First-principles data

At the PBEsol level, Co3RhAl4 in Im-3m (-1.5% biaxial strain in the (110) plane) shows a density of states within about 0.2 eV of the Fermi level of 0.396 states/eV per atom.

At the PBEsol level, monoclinic Ni$_3$Sn$_2$Bi$_2$ in Cm, No. 8 (at 3 GPa) shows a density of states within about 0.2 eV of the Fermi level of 0.425 states/eV per atom.